When vanadium (V, which isn't a vacancy) on Si's site in diamond cubic Si (space group Fd-3m) (charge 0, spin 1/2, about D2d symmetry, nucleus: Si with 4 Si at 2.35 to 2.36 Å, 3.88 Å from the atom with the most spin, mean of 8 alike) is calculated with r2SCAN on HSE06 geometries (remark: the ground state is unsure; sensitive to the k-mesh; the isotropic part lacks core polarization), the isotropic hyperfine interaction with the ²⁹Si nucleus is -17.8 MHz and the anisotropic ²⁹Si hyperfine constant b (A∥ = a + 2b) is 0.32 MHz.
When the reaction SiH4(g) → SiH3* + H* (dissociative adsorption; SiH3 goes to the Ge atom and H to the Si atom) at the two atoms of one dimer (bare Si and bare Ge) on clean Si(001)-(2×1) (surface cell area 2.36 nm²) is calculated with r2SCAN+rVV10, the length of the newly formed Si-Ge bond in the product is 2.37 Å and the length of the newly formed H-Si bond in the product is 1.49 Å.
When a Zn atom (bonded to 4 O; 2.44 Å from the defect) at interstitial H (charge +1; as a hydroxyl; nearest metals Zn at 2.4 Å, Zn at 2.5 Å, Zn at 2.7 Å, In at 3.1 Å and Ga at 3.4 Å) in low-density amorphous InGaZnO4 (5.53 g/cm³) is calculated with DFT (r2SCAN) (remark: such values missed their lab check; a learned potential made the glass; includes a lasting rearrangement of the glass), the ⁶⁷Zn NQCC (C_Q) is -42.4 MHz and the electric field gradient asymmetry parameter is 0.59.
We ran harmonic transition-state theory on RPBE//rev-vdW-DF2 on MoO* → Mo* + O* on Si-terminated Mo5Si3(110) (remark: the saddle has no imaginary mode on a rigid slab) and found that its log10 kf(200 °C) in s⁻¹ is 2.2, its log10 kf(300 °C) in s⁻¹ is 3.9, its log10 kf(400 °C) in s⁻¹ is 5.2 and its log10 of the reverse reaction rate per site in s⁻¹ at unit coverages and 300 °C is 9.0.
When the reaction Mo(cht)(CO)3 → Mo(cht)(CO)2* + CO (Mo(cht)(CO)3 = tricarbonyl(cycloheptatriene)molybdenum) on model SiOCH: methylated a-SiO2, 2.8 Si-CH3 nm⁻², 1.4 OH nm⁻² (1.45 nm² surface unit cell, gas-phase pressure of 10 Pa) is calculated with transition-state theory on HSE06-D3(BJ)//r2SCAN+rVV10 (remark: r2SCAN+rVV10 missed its lab check on sticking probabilities; one patch of a glass that a learned potential made; the slab may have a lower form; with estimated vibrations), the activation energy of the reaction from the adsorbed state, from the local Arrhenius slope at 250 °C is 1.76 eV, the base-10 logarithm of the unimolecular rate constant from the adsorbed state in s⁻¹ at 250 °C is -3.8, the common logarithm of the rate coefficient for the reverse process (per second) at 250 °C is 10.7 and the log10 of the probability of reaction per gas-surface collision at 250 °C is -14.7.
When a periodic (001) heterostructure of rutile-structured TiO2 and HfO2 (7 and 1 cation planes in turn, stress-free, space group Pmna) is calculated with DFT (PBEsol) (remark: not checked against measurements), the computed band gap is 2.01 eV.
When a neutral Rh atom interacting with a neutral Ir atom in vacuum (state: lowest found, ratio: interaction energy / unscreened nuclear repulsion energy) is calculated with scalar-relativistic r2SCAN (remark: not checked against measurements), the Coulomb screening factor for atoms 0.4 Å apart is 0.0626, the Coulomb screening factor for atoms 0.45 Å apart is 0.0488, the Coulomb screening factor for atoms 0.5 Å apart is 0.0384, the Coulomb screening factor for atoms 0.6 Å apart is 0.0250, the Coulomb screening factor for atoms 0.7 Å apart is 0.0167 and the Coulomb screening factor for atoms 0.8 Å apart is 0.0111.
We ran PBEsol on HSE06 geometries on interstitial Co in wurtzite GaN (space group P63mc) (charge +1, spin 1, about C3v symmetry, nucleus: N with 4 Ga at 1.96 to 2.00 Å, 2.41 Å from the atom with the most spin, mean of 3 alike) and found that its ¹⁴N isotropic hyperfine coupling constant is 10.4 MHz, its dipolar hyperfine coupling T of ¹⁴N (A∥ = A_iso + 2T) is 1.43 MHz, its ¹⁴N NQCC is -0.47 MHz and its spin density integrated over the atom's Voronoi cell is 0.048 electrons.